Computed values

Within rev-vdW-DF2//r2SCAN+rVV10, a full inhibitor layer of 1,2-ethanedithiol (bound by ethanedithiol → C2H5S2* + ½ H2) on pristine Ru(0001) (supercell area 1.57 nm², surface density 3.2 molecules per nm²) (remark: r2SCAN+rVV10 missed its lab check on layers' densities and losses) is found to have a mean reaction energy per molecule of -3.10 eV and a reaction energy of putting back the most weakly held molecule of -2.91 eV. Within rev-vdW-DF2//r2SCAN+rVV10, a full inhibitor layer of acetic acid (bound by AcOH → C2H3O* + O* + ½ H2) on pristine Mo(110) (supercell area 1.54 nm², surface density 3.9 molecules per nm²) (remark: r2SCAN+rVV10 missed its lab check on layers' densities and losses; the first product reacted further) is found to have a mean reaction energy per molecule of -3.22 eV and a reaction energy of putting back the most weakly held molecule of -2.67 eV.